Simulation summary

NiS4V2 in C2/m
functional: HSE06
remark: doubtful: a missing or small moment may come from starting with too little spin, or none
calculated band gap: 0.00 eV

divanadium carbide (V2C) in Pnma
functional: SevenNet-l3i5 (machine-learned potential)
remark: without LO-TO splitting
maximum zone-center phonon frequency (no LO-TO splitting): 684 1/cm

BrCl3Cs2I2Sn in Cm
functional: PBEsol
remark: doubtful
hole effective mass (harmonic mean over directions): 0.853 m0

Hg3In2Mg3TlY3 in Imm2, under +1.5% shear between [010] and [001]
functional: PBEsol
calculated band gap: 0.00 eV